DFT results

## diamond cubic Si (Fd-3m), substitutional Zn atom adjacent to a substitutional Sb atom, charge 0, spin 1/2, about Cs symmetry, nucleus: Si with 4 Si at 2.36 to 2.37 Å, 2.36 Å from the atom with the most spin, mean of 2 alike
HSE06 hybrid DFT results
remark: probably depends on the cell's size; the isotropic part lacks core polarization
isotropic HFCC of ²⁹Si: -5.87 MHz
axial component b of the ²⁹Si hyperfine tensor (A∥ = a + 2b): -4.93 MHz